DFT results

Formula, System, Theory, Hirshfeld charge at the Ir center of the product [e]
the gas-phase oxidative addition Ir(hfac)(CO) + SiH2Cl2 → IrH(SiHCl2)(hfac)(CO), hfac: hexafluoroacetylacetonate, ωB97X-D3(BJ), 0.15
gas-phase oxidative addition Ir(C2H4)Cp + Cl2 → Ir(C2H4)CpCl2, -, ωB97X-D3(BJ), 0.26
gas-phase oxidative-addition pathway from IrCl(CO)2 + CH3OH to IrH(CH3O)Cl(CO)2, -, ωB97X-D3(BJ), 0.25
"oxidative addition of SiH2Cl2 to Ir(hfac)(CO)2 in the gas phase, giving IrH(SiHCl2)(hfac)(CO)2", hfac: hexafluoroacetylacetonate, ωB97X-D3(BJ), 0.13